Relaxed structures from a DFT study of randomly placed Cl atoms on Si sites in TiSi2 (Fddd); 11.9 per 100 lattice sites, or 18% of the Si sites

They can include metastable forms, forms that only their symmetry keeps from distorting, and reference structures, such as a clean host or a free molecule. Many lattices were held, and may come from another functional. Learned potentials proposed many of the starting structures, and made any amorphous part.

A periodic cell (25 Cl, 115 Si and 70 Ti atoms), relaxed in PBEsol with the lattice free:
210
Lattice="-4.8068 -12.4534 4.3195 4.7773 4.1808 13.0105 -11.9091 8.2711 4.3526" pbc="T T T"
Si -1.192 -3.33 2.059
Si -3.58 0.612 2.089
Ti -3.58 -2.09 2.162
Si -1.288 -0.734 2.315
Si -2.46 -7.002 4.177
Si -2.454 1.276 4.153
Si -4.752 -10.975 4.321
Ti -4.789 -8.289 4.332
Ti -7.212 -4.206 4.32
Ti -2.468 -4.171 4.257
Si -4.778 -2.877 4.325
Cl -7.229 -1.214 4.303
Ti -4.843 0.003 4.304
Cl -9.466 5.584 4.268
Si -2.46 -1.346 4.379
Ti -0.032 -0.033 4.39
Si -9.545 2.717 4.359
Si -4.782 2.731 4.387
Ti -7.14 4.166 4.359
Si -4.932 -5.562 4.543
Si -7.03 1.561 4.527
Ti -10.789 6.215 6.295
Ti -6.044 -10.373 6.437
Si -3.671 -3.456 6.433
Ti -6.041 -2.025 6.413
Si -10.739 0.794 6.444
Ti -13.192 2.171 6.426
Cl -8.345 -9.07 6.474
Si -10.814 -7.524 6.476
Si -5.915 -7.515 6.467
Ti -8.409 -6.296 6.463
Ti -3.539 -6.292 6.517
Si -10.698 -4.905 6.481
Si -6.054 -4.781 6.483
Si -1.38 -4.811 6.5
Si -8.368 -3.412 6.543
Ti -1.202 -2.119 6.495
Si -3.707 -0.822 6.523
Cl 1.109 -0.65 6.543
Si -6.014 0.653 6.529
Ti 1.188 1.912 6.535
Ti -3.423 2.001 6.472
Si -10.771 3.436 6.458
Si -1.186 3.494 6.489
Si -3.453 4.802 6.485
Si -3.729 -9.145 6.564
Ti -10.777 -2.04 6.588
Cl -13.069 -0.939 6.589
Cl -1.286 0.801 6.612
Ti -8.37 2.13 6.585
Cl -6.04 3.621 6.594
Ti -6.012 6.11 6.553
Si -8.465 -0.652 6.724
Si -8.501 4.878 6.689
Si -9.576 6.886 8.447
Si -7.095 -5.565 8.466
Si -2.612 -2.788 8.497
Si -9.838 1.32 8.549
Si -4.775 1.329 8.482
Si -12.011 5.468 8.48
Ti -7.214 -8.357 8.584
Si -4.854 -7.012 8.554
Ti -14.358 -4.214 8.635
Ti -4.806 -4.225 8.61
Si -7.142 -2.792 8.603
Ti 0.073 4.132 8.627
Ti -4.755 4.167 8.635
Si -4.844 -9.679 8.703
Ti -2.421 -8.308 8.71
Si -9.542 -6.982 8.673
Si -11.788 -5.439 8.662
Si -2.437 -5.371 8.722
Ti -9.509 -4.17 8.705
Si -11.941 -2.867 8.72
Si -4.858 -1.293 8.689
Ti -12.006 -0.048 8.662
Ti -2.448 0.017 8.722
Si 2.423 2.828 8.696
Si -12.04 2.885 8.668
Si -2.366 2.888 8.679
Si -2.269 5.439 8.654
Si -7.365 5.496 8.747
Ti -0.075 -4.105 8.757
Si -9.543 -1.372 8.761
Ti -7.212 0.096 8.801
Ti -9.673 4.106 8.785
Si -14.42 -1.311 8.864
Si -0.147 -1.247 8.873
Si 0.087 1.4 8.878
Cl -7.319 2.598 8.939
Si -5.911 -3.319 10.659
Ti -3.606 6.263 10.715
Si -8.331 9.002 10.707
Cl -3.449 -7.473 10.791
Ti -5.993 -6.169 10.782
Si -13.127 -4.92 10.767
Cl -8.187 -4.779 10.755
Si -3.687 -4.829 10.835
Si -15.551 -3.463 10.838
Si -10.806 -3.401 10.834
Cl -1.24 -3.25 10.85
Si 1.273 3.481 10.819
Si -3.544 3.616 10.807
Si -5.985 4.896 10.832
Si -1.133 4.897 10.829
Ti -1.214 -6.332 10.861
Ti -8.328 -2.236 10.863
Ti -13.14 -2.124 10.885
Ti -3.59 -2.111 10.9
Ti 1.046 -2.101 10.934
Si -10.766 -0.916 10.869
Si -5.989 -0.814 10.867
Si -1.177 -0.583 10.933
Cl -13.243 0.74 10.944
Si 1.11 0.745 10.919
Cl -3.597 0.937 10.87
Ti -5.786 2.111 10.853
Ti -1.239 2.109 10.883
Ti -10.74 2.165 10.865
Ti -8.465 6.313 10.86
Si -6.041 7.536 10.884
Cl -8.599 0.932 10.952
Cl -10.994 4.865 10.977
Si -8.501 3.67 11.081
Si -6.993 6.661 12.847
Cl -9.692 -5.576 12.936
Ti -11.94 -4.279 12.944
Si 0.103 2.829 12.921
Si -4.74 5.476 12.871
Si -4.765 -5.642 12.984
Si 0.038 -5.452 12.994
Ti -2.392 -4.151 12.952
Ti -7.055 -4.12 12.976
Si -14.353 -2.916 12.973
Si -9.564 -2.721 13.029
Si -11.933 -1.401 13.039
Si -7.195 -1.228 12.968
Si -2.349 -1.212 13.039
Ti -9.567 0.036 13.008
Ti -4.73 0.114 12.987
Si -11.957 1.383 12.998
Si -7.15 1.433 12.951
Si 2.336 1.448 12.978
Si -4.688 2.93 13.032
Ti -7.116 4.088 13.036
Ti -2.38 4.193 13.015
Ti 2.5 4.167 12.975
Si 0.03 5.511 12.985
Si -2.353 6.984 12.957
Ti -9.644 8.213 13.037
Ti -4.789 8.249 12.991
Cl -6.924 9.5 13.008
Si -2.255 -6.959 13.141
Cl -4.813 -2.978 13.055
Ti 0.023 -0.02 13.123
Si -9.584 2.919 13.118
Si -0.027 -2.884 13.165
Si -2.279 1.422 13.201
Si -9.453 5.497 13.243
Si -0.968 3.39 14.986
Cl -8.123 7.782 14.959
Ti -3.573 -6.216 15.14
Si -1.134 -4.876 15.118
Si -8.338 -3.475 15.141
Ti -5.948 -2.185 15.085
Si -8.308 -0.909 15.115
Cl -10.724 0.837 15.147
Cl -5.851 0.852 15.074
Si -1.106 -7.508 15.158
Si -5.952 -4.945 15.162
Si 1.151 -3.481 15.179
Ti -10.764 -2.225 15.217
Ti -1.179 -2.054 15.24
Si -13.112 -0.977 15.194
Si -3.553 -0.882 15.163
Si -1.244 0.796 15.249
Ti -8.34 2.063 15.192
Si -5.941 3.534 15.173
Si -8.304 4.747 15.24
Cl -3.394 4.934 15.196
Ti -1.229 6.166 15.154
Ti -5.98 6.329 15.183
Si -3.519 7.66 15.175
Si -5.788 9.105 15.233
Ti -8.227 10.338 15.228
Si -3.461 -3.496 15.307
Cl 1.126 -0.777 15.264
Ti -3.613 2.045 15.269
Si -10.671 3.494 15.258
Si -2.274 -5.503 17.148
Ti -11.884 0.037 17.238
Si -6.992 2.78 17.215
Si -7.138 -2.876 17.299
Si -4.807 -1.355 17.297
Si -9.392 -1.265 17.268
Ti -7.098 0.028 17.261
Ti -4.703 4.142 17.343
Si -7.107 5.387 17.345
Cl -9.468 6.944 17.25
Ti -7.293 8.135 17.287
Cl -7.136 11.288 17.27
Ti -4.755 -4.189 17.386
Si -2.398 -2.811 17.361
Ti -9.465 4.009 17.44
Si -9.357 1.3 17.507
Si -4.761 1.252 17.533
Si -10.601 -0.675 19.282
Ti -8.323 -2.07 19.497
Ti -10.636 2.081 19.546
Si -8.242 0.577 19.564

A periodic cell (25 Cl, 115 Si and 70 Ti atoms), relaxed in PBEsol with the lattice free:
210
Lattice="-12.0657 -4.123 -0.1157 2.4542 -12.2586 8.7821 -2.2781 8.2054 13.1739" pbc="T T T"
Ti -3.552 -2.041 1.82
Si -1.197 -0.525 1.893
Ti -10.913 -6.051 2.105
Cl -10.949 -3.446 2.126
Cl -6.263 -3.351 2.123
Cl -1.164 -3.27 2.113
Si -8.511 -4.913 2.185
Ti -8.347 -2.064 2.445
Si -6.2 -0.538 2.488
Cl -2.688 -1.542 3.989
Ti -2.361 -3.99 4.14
Si 0.068 -5.333 4.205
Ti -9.659 -8.23 4.343
Si -4.795 -5.551 4.325
Ti -11.985 -4.08 4.299
Ti -7.209 -4.043 4.32
Si -11.929 -1.37 4.33
Si -7.254 -6.912 4.352
Si -9.648 -5.403 4.391
Ti -4.716 -0.185 4.429
Si -2.342 1.424 4.444
Si -2.109 -6.492 4.537
Si -9.69 -2.708 4.497
Si 0.18 -2.73 4.625
Si -7.352 -1.255 4.577
Cl -5.18 -2.693 4.653
Ti -10.927 -10.161 6.402
Si 1.083 -8.922 6.379
Cl -3.164 -3.475 6.374
Si -8.424 -8.82 6.533
Si -6.056 -7.436 6.526
Ti -3.606 -6.023 6.545
Si -8.512 -3.382 6.451
Si -5.999 0.651 6.542
Cl -8.122 -12.069 6.592
Si -1.194 -7.486 6.577
Si -10.635 -7.351 6.59
Ti -8.378 -6.085 6.566
Si -6.046 -4.864 6.607
Si -10.824 -4.773 6.57
Si -1.231 0.522 6.58
Ti -3.518 2.171 6.57
Ti -6.074 -10.261 6.662
Si -3.739 -8.719 6.658
Ti -6.113 -2.053 6.75
Ti -10.91 -1.998 6.665
Si -8.462 -0.733 6.698
Si -3.567 -0.539 6.738
Si -10.692 0.825 6.676
Si -3.683 -11.213 6.814
Cl -0.812 -4.733 6.844
Ti -1.12 -2.165 6.764
Cl -1.027 3.365 6.862
Cl -9.182 -14.812 8.328
Ti -9.761 -12.32 8.321
Ti -0.068 -12.35 8.607
Si -9.655 -9.632 8.604
Si -0.012 -6.943 8.635
Si -4.825 1.308 8.561
Ti -4.687 4.071 8.649
Si 0.013 -9.456 8.728
Ti -7.166 -8.297 8.747
Ti -2.377 -8.136 8.732
Si -4.844 -6.822 8.698
Si -11.966 -5.466 8.714
Si -7.069 2.746 8.663
Cl -2.845 -13.84 8.847
Cl -6.976 -10.886 8.818
Si -4.674 -9.404 8.82
Si -9.524 -6.889 8.769
Si -7.193 -5.561 8.768
Ti -9.541 -4.075 8.76
Ti -4.808 -4.097 8.818
Cl -7.225 -2.857 8.808
Si -12.003 -2.85 8.802
Si -4.672 -1.362 8.763
Si -9.685 -1.282 8.791
Ti -7.14 -0.052 8.753
Ti -12.007 0.007 8.797
Si -9.504 1.36 8.782
Si -2.36 -10.804 8.857
Ti 0.105 -4.112 8.879
Ti -2.364 -0.025 8.901
Cl -6.37 -13.965 8.989
Ti -4.792 -12.154 8.962
Si -2.509 -5.42 8.95
Si -2.291 -2.786 9.013
Si -2.502 2.565 9.008
Cl -8.712 -12.747 10.418
Si -10.529 -8.738 10.709
Si -8.19 3.22 10.733
Si -3.661 -7.487 10.84
Si -5.925 4.692 10.777
Ti -3.329 6.163 10.812
Si -1.169 -11.533 10.939
Ti -8.365 -10.297 10.933
Si -1.284 -9.024 10.906
Si -8.285 -7.444 10.927
Ti -10.753 -6.13 10.895
Ti -5.963 -6.087 10.925
Ti -1.098 -6.119 10.939
Si -8.365 -4.852 10.938
Si -10.76 -3.358 10.914
Ti -8.361 -2.073 10.873
Si -10.716 -0.669 10.929
Si -8.353 0.69 10.915
Ti -5.882 2.005 10.885
Ti -10.697 2.126 10.943
Ti -3.616 -10.228 11.001
Si -5.979 -8.894 10.986
Si -3.546 -4.739 11.033
Si -1.079 -3.358 11.044
Ti -3.56 -1.961 11.016
Si -6.076 -0.843 10.957
Si -1.015 -0.724 10.988
Si -3.523 3.526 10.968
Ti 1.208 -10.183 11.054
Si -5.816 -3.411 11.096
Cl -3.715 0.587 11.052
Si -13.044 0.739 11.096
Ti -1.09 2.113 11.074
Cl 1.009 -7.298 11.155
Si -5.943 -11.49 11.275
Si -9.497 4.499 12.222
Si -4.734 5.438 12.793
Si -2.505 -6.95 12.859
Ti -11.909 4.167 12.927
Ti -0.078 -8.177 13.024
Si -11.903 -6.734 13.046
Si -9.551 -2.776 13.045
Si -7.219 1.305 12.985
Si -7.128 -9.524 13.144
Si -2.373 -9.526 13.141
Ti -9.568 -8.267 13.054
Ti -4.752 -8.193 13.108
Si -7.13 -6.869 13.081
Si -9.538 -5.436 13.051
Si -4.736 -5.44 13.112
Ti -7.134 -4.116 13.102
Ti -11.998 -4.027 13.068
Si -4.715 -2.722 13.138
Si -2.218 -1.494 13.085
Si -7.207 -1.326 13.108
Si -11.787 -1.242 13.065
Ti -9.525 -0.013 13.122
Ti -4.82 -0.017 13.1
Si -4.805 2.847 13.117
Ti -7.116 4.099 13.064
Si -2.28 6.848 13.065
Si -4.709 -10.897 13.243
Cl 0.075 -5.394 13.204
Ti -2.239 -4.18 13.172
Si -11.947 1.382 13.168
Cl -2.105 1.47 13.2
Ti -2.311 4.077 13.238
Ti -7.143 -12.281 13.34
Si -9.357 -11.044 13.291
Si -9.618 2.513 13.306
Si -8.421 -3.373 15.129
Si -3.272 -0.696 15.089
Si -8.304 -8.836 15.239
Si -10.772 -7.486 15.182
Cl -1.072 -7.528 15.187
Si -5.911 -7.429 15.242
Ti -3.417 -6.177 15.201
Ti -8.304 -6.075 15.202
Si -10.724 -4.818 15.177
Si -5.868 -4.798 15.234
Si -3.544 -3.289 15.242
Ti -5.906 -1.982 15.207
Si -13.019 -0.766 15.244
Ti -3.478 2.019 15.244
Ti -10.662 -10.221 15.31
Si -3.579 -8.955 15.29
Ti -10.727 -2.054 15.263
Ti -1.072 -2 15.278
Si -8.427 -0.78 15.321
Si -10.751 0.718 15.341
Si -5.97 3.436 15.301
Ti -5.907 -10.201 15.363
Cl -5.792 0.55 15.398
Ti -8.329 2.054 15.368
Si -1.285 -4.58 15.501
Si -0.919 0.737 15.553
Si -9.591 -6.805 17.228
Si -7.036 -5.536 17.32
Si -12.002 -5.352 17.285
Cl -6.821 -2.609 17.281
Ti -7.045 -8.154 17.41
Si -4.64 -6.873 17.367
Ti -9.589 -4.116 17.402
Ti -4.658 -4.054 17.399
Si -2.196 -2.915 17.423
Si -9.326 -9.403 17.457
Cl 0.319 -6.753 17.531
Si -2.37 -5.453 17.461
Ti 0.209 -4.146 17.496
Si -11.888 -2.738 17.477
Ti -7.157 -0.037 17.496
Ti -2.402 0.01 17.469
Si -9.564 -1.356 17.566
Cl -4.49 -1.177 17.611
Si -8.457 -7.141 19.322
Ti -10.843 -6.166 19.33
Si -7.739 -4.554 19.421
Ti -5.767 -6.109 19.502
Si -1.109 -3.366 19.547
Si -10.619 -8.967 19.581
Cl -3.789 -4.623 19.693
Ti -3.519 -2.035 19.704

A periodic cell (25 Cl, 115 Si and 70 Ti atoms), relaxed in PBEsol with the lattice free:
210
Lattice="-12.0864 -0.0196 -4.2227 -2.54 -12.4361 8.7432 -2.5175 8.2079 12.9977" pbc="T T T"
Si -10.896 0.841 -2.069
Ti -11.06 -1.974 -1.919
Si -8.701 -0.665 -1.83
Si -9.634 1.442 0.018
Ti -9.76 -4.155 0.122
Si -7.296 -2.769 0.094
Si -4.914 -1.329 0.08
Ti -12.25 0.026 0.058
Ti -2.398 -0.012 0.077
Ti -7.262 0.058 0.072
Si -12.255 -2.722 0.192
Si -9.809 -1.403 0.21
Si -8.858 0.385 2.007
Ti -5.804 2.219 2.047
Ti -11.052 2.012 2.107
Ti -10.871 -6.329 2.166
Si -8.539 -4.933 2.197
Si -6.152 -3.443 2.188
Ti -8.544 -2.154 2.248
Ti -3.669 -2.056 2.21
Cl -1.27 -0.814 2.18
Si -6.169 -0.723 2.248
Si -3.78 0.598 2.152
Si -13.323 -7.741 2.276
Si -1.325 -3.524 2.323
Si -10.938 -3.38 2.264
Si -11.159 -0.718 2.327
Cl -13.622 -4.805 2.378
Ti -13.463 -2.126 2.401
Cl -8.048 3.094 2.5
Si -5.013 -2.834 4.227
Ti -9.673 -8.29 4.31
Ti -7.299 -4.274 4.325
Si -2.608 1.157 4.328
Si -12.128 -9.718 4.356
Cl -7.353 -7.066 4.373
Si -12.124 -6.99 4.363
Si -9.806 -5.463 4.358
Si -4.835 -5.406 4.441
Ti -12.168 -4.195 4.358
Si -9.769 -2.855 4.354
Si -7.336 -1.553 4.393
Ti -9.656 -0.108 4.392
Ti -4.988 -0.011 4.422
Cl -5.234 2.618 4.403
Ti -2.591 -4.05 4.452
Si -12.158 -1.472 4.485
Cl -7.602 1.09 4.543
Si -10.128 2.547 4.496
Si -2.668 -1.36 4.559
Ti -12.485 3.906 4.753
Cl -12.58 1.354 4.85
Si -8.58 -3.529 6.345
Si -1.443 0.772 6.448
Ti -6.171 -10.312 6.54
Si -13.238 -8.973 6.47
Si -3.637 -9.049 6.461
Si -10.888 -7.54 6.466
Ti -8.427 -6.27 6.511
Si -10.867 -4.926 6.478
Ti -3.853 2.104 6.496
Si -1.359 3.313 6.525
Si -10.682 3.61 6.495
Si -8.618 -11.758 6.623
Ti -11.034 -10.404 6.592
Ti -3.621 -6.249 6.585
Si -6.139 -4.977 6.574
Ti -10.93 -2.188 6.575
Ti -6.098 -2.12 6.576
Si -8.519 -0.953 6.593
Si -3.751 -0.583 6.608
Ti -8.632 1.979 6.576
Cl -8.254 -8.945 6.719
Si -5.839 -7.542 6.719
Ti -13.198 -6.317 6.697
Si -13.201 -3.553 6.677
Cl -3.878 -3.256 6.699
Si -13.429 -0.857 6.712
Si -10.678 0.397 6.727
Si -6.114 0.65 6.731
Cl -3.937 4.545 6.665
Si -8.538 4.894 6.671
Ti -13.654 2.088 6.81
Si -6.441 3.278 6.776
Ti -11.125 6.107 6.845
Si -13.398 4.784 6.952
Si -4.734 -9.693 8.523
Ti -12.003 -8.266 8.615
Ti -2.448 -8.32 8.609
Cl -12.036 2.434 8.625
Si -7.316 -11.169 8.701
Si -2.496 -11.109 8.704
Si -9.636 -7.037 8.682
Si -14.966 -6.713 8.673
Si -7.275 -5.611 8.722
Ti -4.831 -4.151 8.748
Ti -9.598 -4.084 8.675
Cl -7.43 -2.839 8.735
Si -9.866 -1.307 8.735
Si -14.572 6.802 8.72
Cl -9.89 6.932 8.748
Cl -14.843 -9.674 8.761
Si -9.765 -9.704 8.753
Ti -7.205 -8.333 8.813
Si -4.839 -6.96 8.785
Ti -14.599 -4.125 8.784
Si -12.14 -2.717 8.764
Si -14.646 -1.371 8.822
Si -4.861 -1.306 8.776
Ti -7.343 -0.126 8.765
Ti -2.503 -0.09 8.76
Ti -12.184 0.005 8.772
Si -9.594 1.242 8.822
Si -5 1.273 8.786
Ti -9.81 4.046 8.839
Ti -5.037 4.039 8.817
Si -7.35 5.353 8.77
Cl -12.279 -5.703 8.948
Si -2.525 -5.644 8.873
Si -2.364 -2.786 8.946
Si -14.779 1.29 8.907
Si -7.433 2.702 8.857
Cl -2.697 3.048 8.887
Ti -14.787 4.109 8.941
Si -12.337 5.342 9.01
Cl -13.281 -8.036 10.597
Si -3.564 -7.589 10.785
Si -8.434 -7.331 10.844
Ti -10.705 -6.044 10.758
Si -10.914 -3.424 10.833
Ti -8.531 -2.077 10.818
Ti -3.78 -10.311 10.901
Cl -6.092 -9.151 10.891
Ti -6.013 -5.975 10.859
Si -8.426 -4.812 10.862
Ti -3.736 -2.16 10.948
Ti -13.399 -2.121 10.894
Si -10.987 -0.759 10.935
Si -6.095 -0.716 10.881
Si -13.432 0.6 10.916
Si -3.78 0.72 10.929
Ti -11.022 2.02 10.859
Si -13.29 3.576 10.851
Si -6.25 4.834 10.944
Ti -3.787 6.132 10.869
Ti -8.655 6.169 10.875
Si -6.198 7.491 10.918
Cl -3.891 -4.627 10.954
Si -6.158 -3.288 11.038
Si -8.531 0.66 10.959
Ti -6.202 2.026 10.974
Si -8.629 3.349 10.969
Si -10.989 4.791 11.015
Si -13.736 -4.618 11.117
Si -3.984 3.377 11.144
Cl -11.656 -6.948 12.679
Ti -4.863 -8.273 12.895
Si -7.362 -6.803 12.911
Ti -11.989 -4.259 12.94
Si -14.85 -2.773 12.886
Si -7.249 -1.391 12.905
Si -9.52 -5.323 13.032
Si -9.759 -2.803 13.044
Si -12.196 -1.446 13.045
Si -12.097 1.182 12.966
Si -5.037 5.392 13.045
Ti -7.302 -4.083 13.126
Si -4.963 -2.739 13.144
Ti -14.629 -0.082 13.09
Ti -9.736 -0.099 13.094
Ti -4.975 -0.03 13.08
Si -7.396 1.302 13.106
Cl -14.483 2.626 13.119
Si -9.802 2.719 13.087
Ti -7.43 4.086 13.084
Ti -9.654 -8.123 13.163
Cl -14.24 -6.338 13.207
Si -5.066 2.716 13.21
Si -5.219 -5.668 13.349
Cl -13.326 -3.771 14.971
Si -11.198 0.52 15.036
Si -10.808 -5.085 15.076
Si -3.913 -3.59 15.168
Ti -11.196 -2.38 15.203
Ti -15.883 -2.256 15.227
Si -13.477 -0.839 15.236
Si -3.783 -0.783 15.209
Si -6.091 0.806 15.241
Ti -8.567 -6.423 15.274
Ti -3.734 -6.264 15.287
Si -6.302 -4.801 15.343
Si -8.669 -3.581 15.265
Ti -6.287 -2.08 15.258
Cl -8.485 -0.728 15.267
Ti -8.61 1.958 15.29
Ti -3.756 2.022 15.337
Si -6.25 3.406 15.27
Si -15.997 -5 15.492
Si -9.869 -1.75 17.304
Si -5.016 -1.382 17.338
Ti -9.948 -4.319 17.43
Ti -5.046 -4.181 17.438
Si -7.419 -2.916 17.44
Ti -7.425 -0.059 17.375
Si -5.043 1.208 17.408
Cl -4.954 -6.596 17.492
Si -7.614 -5.519 17.498
Ti -14.754 -4.33 17.635
Si -12.203 -2.706 17.571
Si -6.264 -3.553 19.61
